First-principles data

an extra Ga atom in amorphous W4N, relaxed from the largest voids, mean over sites by RPBE on r²SCAN geometries (remark: the same calculation in r2SCAN missed its lab check; a learned potential made the glass; the glass settled further at some sites; single hops understate the barrier to diffusion) → lowest single-hop migration barrier 1.33 eV, transition-state solution energy for the easiest hop, relative to bulk gallium 2.16 eV
cluster of 5 Pd atoms on Si(111) with each top Si atom bonded to one CH3, unreacted with the surface by r²SCAN+rVV10 (remark: this method missed its lab check; an atom lies within the surface; may include a change of the surface itself; the lowest form lies wholly beneath the top layer; the two forms lie at unlike depths, so it's no preference of shape; rests on an intact structure that is metastable against reacting with the surface; the flat form isn't level) → energy change on going from the flat-lying to the heaped or upright form 6.50 eV
gas-phase abstraction MoH2(EtCp)2 + NH2 → MoH(EtCp)2 + NH3 by transition-state theory with Eckart tunneling on ωB97M-V//ωB97X-D3(BJ) (remark: not checked against measurements; overstated, as the saddle lies below the reactants) → decadic logarithm of the fraction of reactive collisions in the infinite-pressure limit at 100 °C -2.9, decadic logarithm of the fraction of reactive collisions in the infinite-pressure limit at 200 °C -3.2, decadic logarithm of the fraction of reactive collisions in the infinite-pressure limit at 300 °C -3.3, decadic logarithm of the fraction of reactive collisions in the infinite-pressure limit at 400 °C -3.4
amorphous In-Zn mixed oxide with a molar In-to-Zn ratio of 5:1, O atom (bonded to 3 In and 1 Zn; to 3 In without the defect; 3.18 Å from the defect) at interstitial H (charge -1; as H on metal; nearest metals In at 1.9 Å, In at 2.0 Å, Zn at 2.7 Å, In at 3.2 Å and In at 3.4 Å) by LAK on r²SCAN geometries (remark: such values missed their lab check; a learned potential made the glass; usually not the lowest form at this charge) → nuclear quadrupole coupling constant C_Q of ¹⁷O -2.37 MHz
zinc blende boron phosphide [F-43m], point defect Au_i, with the pure elements as reservoirs by r²SCAN with HSE06 band edges (remark: a lower state may be missing; not checked against measurements) → defect formation energy with E_F halfway between the VBM and CBM 8.83 eV, equilibrium charge state for a mid-gap Fermi level 1 e
amorphous oxide with a metal composition of In:Ga:Zn = 1:1:4, O atom (bonded to 1 Ga and 3 Zn at 1.84 to 2.48 Å), defect-free, quenched sample 6 by DFT (r2SCAN) (remark: such values missed their lab check; a learned potential made the glass; the sign means little, as η is near 1) → nuclear quadrupole coupling constant C_Q of ¹⁷O 3.35 MHz, electric field gradient asymmetry parameter 0.91
an adlayer of CH3CH(CH2)CH3 on Al-terminated Ni2Al3(10-11), 1.21 nm² cell by rev-vdW-DF2 (remark: not checked against measurements; a forced packing, past saturation) → average formation energy per adsorbate at a coverage of 5.8 nm⁻², relative to gas-phase CH4 and H2 2.46 eV, average formation energy per adsorbate at a coverage of 6.6 nm⁻², relative to gas-phase CH4 and H2 3.04 eV, average formation energy per adsorbate at a coverage of 8.3 nm⁻², relative to gas-phase CH4 and H2 4.87 eV
gaseous SF4, name: sulfur tetrafluoride by binary-encounter-Bethe (BEB) theory on G0W0 levels//ωB97X-D3(BJ) (remark: not checked against measurements) → total electron impact ionisation cross-section at 15 eV 0.0964 Å², total electron impact ionisation cross-section at 20 eV 0.895 Å², total electron impact ionisation cross-section at 30 eV 3.10 Å², total electron impact ionisation cross-section at 50 eV 5.66 Å², total electron impact ionisation cross-section at 70 eV 6.80 Å², total electron impact ionisation cross-section at 100 eV 7.35 Å²
amorphous oxide with a metal composition of In:Ga:Zn = 2:1:1, O atom (bonded to 1 In and 2 Ga; 3.51 Å from the defect) at an O vacancy with one H 2.6 Å away (charge -1; as H on metal; the missing O was bonded to 1 In, 1 Ga and 2 Zn; the metals nearest to the vacant site are Ga at 1.6 Å, In at 1.7 Å, Zn at 2.2 Å, Zn at 2.3 Å and Zn at 3.6 Å) by DFT (r2SCAN) (remark: not checked against measurements; a learned potential made the glass; metals trap two of the electrons, and in HSE06 such forms are almost never as stable as charge +1; without the cell's charged background, about 0.2 eV higher per unit of positive charge; with the core hole its sign may differ) → initial-state O 1s core-level binding energy shift relative to the O average in the defect-free film -0.18 eV, initial-state oxygen 1s core-electron binding energy minus that of the same atom without the defect -0.27 eV
hydrolysis of the Ge-H bond of Ge(SiH3)3-H (a cluster model of SiGe) by water assisted by H3PO4 in aqueous solution, 3 further explicit waters, etchant at 1 mol/L, direct path with no adduct by LC-ωPBE-D3(BJ)/SMD//B3LYP-D4 (remark: this method missed its lab check) → relative Gibbs energy of the pre-reactive complex (25 °C, separated reactants as zero) 31.4 kJ/mol, activation free energy ΔG‡ for Ge–H scission with Ge–O bond formation and H transfer at 25 °C (referenced to infinitely separated reactants) 152.6 kJ/mol, Gibbs free energy of the product complex relative to the separated reactants at 25 °C 42.2 kJ/mol
F occupying the oxygen site in a-InGaZnO4, at an O site originally bonded to Zn at 1.92 Å, Zn at 1.95 Å, In at 2.09 Å, Zn at 2.22 Å by DFT (r2SCAN) (remark: a learned potential made the glass; not checked against measurements; one site in one model) → Fermi level, counted upwards from the conduction band minimum, at which the ion takes two electrons and parts into a neutral O vacancy and a distant ion (charge +1) 0.67 eV
BCl3 adsorbed on fluorinated wurtzite ZnO(0001), with 5.6 bridging F per nm², coverage 0.92 per nm², intact by r²SCAN+rVV10 (remark: the slab has an unscreened polarization field; a bond of the surface opens) → q_ads (Bader, net) 0.17 e, ΔE_vac on adsorption 0.38 eV
β-gallium oxide, point defect Bi_Ga, on the Ga site with 6 O neighbours at a mean 2.00 Å, net spin 0 μB at charge +2 and 1 μB at charge +1 by DFT (r2SCAN) (remark: the host also self-traps holes; such barriers missed their lab check, and real ones can be far lower) → classical hole-capture energy barrier from the crossing of the configuration-coordinate curves, initial charge +1 0.00 eV, hole capture barrier from Marcus theory (initial charge state +1) 0.00 eV
rock salt AlN with Zn on 12.5% of the cation sites and Ge on 12.5% of the cation sites, stress-free, one quasi-random Al36Zn6Ge6N48 cell by r²SCAN+rVV10 → effective coordination of Al atoms 5.9, mean bond length around Al 2.031 Å, effective coordination of Ge atoms 5.9, mean bond length around Ge 2.012 Å, effective coordination of Zn atoms 5.9, mean bond length around Zn 2.127 Å
Sn on Si's site near the interface of SiO2 on Si0.75Ge0.25(001) strained to Si, 1.1 Å into the amorphous SiO2 from interface 1, at a site bonded to 4 O by hybrid DFT (HSE06) (remark: one site in one model; one charge is only metastable; this method missed its lab check; includes rebonding) → ΔQ (0/-2) 15.9 amu^½ Å
amorphous oxide with a metal composition of In:Ga:Zn = 3:1:2, O atom (bonded to 1 In, 1 Ga and 1 Zn; to 1 In, 1 Ga and 2 Zn without the defect; 2.85 Å from the defect) at an O vacancy holding one H (charge -1; as H on metal; the missing O was bonded to 1 In and 2 Zn; nearest metals Zn at 1.8 Å, Zn at 2.0 Å, In at 2.1 Å, In at 3.3 Å and Ga at 3.4 Å) by DFT (r2SCAN) (remark: such values missed their lab check; a learned potential made the glass; it may ionize in a larger cell; metals trap two of the electrons, and in HSE06 such forms are almost never as stable as charge +1) → nuclear quadrupole coupling constant C_Q of ¹⁷O 4.24 MHz, electric field gradient asymmetry parameter 0.79
Si_2O≡Si• dangling bond with added SH, near the Al2O3/Si(001) interface, 0.6 Å into the Si from interface 2, the lower (001) face of Si against Al2O3 by HISS (remark: one site in one model; the site was built around H, so may be tight; a lower structure may be missing; the passivant also bonds to other atoms; not checked against measurements) → passivation reaction energy (negative if exothermic) exchanging atoms with orthorhombic S8 and H2 molecules (Fermi level at mid-gap of Si) -2.26 eV, ΔE_pass (from H2S, 1/2 H2 released, E_F at Si midgap, negative if exothermic) -1.76 eV
Si–Ge scission in SiGe by F⁻(aq) with NH4⁺(aq) (cluster model: SiH3-GeH3), 3 further explicit waters, etchant at 1 mol/L, its parts already together, associative path by LC-ωPBE-D3(BJ)/SMD//B3LYP-D4 (remark: this method missed its lab check; ωB97M-V's barriers for Ge and SiGe are far above those from measured etch rates) → overall free-energy barrier ΔG‡ (25 °C, largest climb from the reactants or any earlier minimum) 91.6 kJ/mol, log10 k (Eyring, per bond, k in s⁻¹, 25 °C, 1 M preassociated etchant) -3.2
4H-silicon carbide [P6_3mc], substitutional S impurity at the C site complexed with a substitutional vanadium impurity at the Si site, 4H polytype, charge +2, spin 1/2, on the quasi-cubic site of C and the quasi-cubic site of Si, about Cs symmetry, nucleus: Si with 4 C at 1.86 to 1.93 Å, 2.67 Å from the atom with the most spin, mean of 2 alike by hybrid DFT (HSE06) (remark: the isotropic part lacks core polarization) → isotropic hyperfine constant a(²⁹Si) -29.2 MHz, anisotropic ²⁹Si hyperfine constant b (A∥ = a + 2b) -1.32 MHz
zirconium nitride [Fm-3m], in shear on (110) along [1-10], other stresses relaxed by DFT-PBEsol → shear stress (true) at 1.4% applied shear strain 3.17 GPa, shear stress (true) at 3.5% applied shear strain 7.96 GPa, shear stress (true) at 7% applied shear strain 15.7 GPa, shear stress (true) at 10.5% applied shear strain 22.2 GPa
Ni/Zn(0001) (single adatom, B step, triangular microfacet) by RPBE (remark: the same calculation in r2SCAN+rVV10 missed its lab check on metal adatoms; the adatom is metastable, as it's lower once it enters or rearranges the surface) → E_ad at the lower side of the step edge (isolated-atom reference, negative = stable) -3.669 eV
amorphous In-Ga-Zn oxide (In:Ga:Zn = 2:1:3), Zn atom (bonded to 4 O; 3.94 Å from the defect) at an O vacancy (charge 0; the missing O was bonded to 2 In and 1 Zn; nearest metals In at 1.7 Å, In at 2.2 Å, Zn at 2.4 Å, In at 3.0 Å and In at 3.1 Å) by DFT (r2SCAN) (remark: not checked against measurements; a learned potential made the glass; with the core hole its sign may differ) → initial-state Zn 1s core-level binding energy shift relative to the Zn average in the defect-free film -0.07 eV, initial-state zinc 1s core-electron binding energy minus that of the same atom without the defect 0.05 eV
diamond(100)-(2×1):H (one H on each dimer atom) with 3.0 HF/nm² adsorbed, reaction HF(g) → HF(surface, split or whole), 1.01 nm² cell by r²SCAN+rVV10 (remark: this method missed its lab check on metals; a rebuilt layer, which a real surface needn't reach) → integral reaction energy at this coverage, averaged from zero coverage 0.03 eV, average reaction energy from 2.0 per nm² to this coverage -0.50 eV
α-cristobalite SiO2(101) surface with 4.9 single silanol groups per nm², band of the O-H stretch of hydrogen-bonded OH bonded to Ge (the lower in wavenumber of 2 such; one mode per cell) at the reacting site after the step Ge-O-H* + Hf(NMe2)4 → Ge-O-Hf(NMe2)3* + HNMe2 (earlier: GeCl4 binds at O-H and loses Cl as HCl, then H2O replaces the grafted group's Cl with OH, releasing HCl (three times)), 1.6 nm² cell by rev-vdW-DF2 (remark: such values missed their lab check in r2SCAN+rVV10; the product may have lower forms) → harmonic wavenumber 2937 cm⁻¹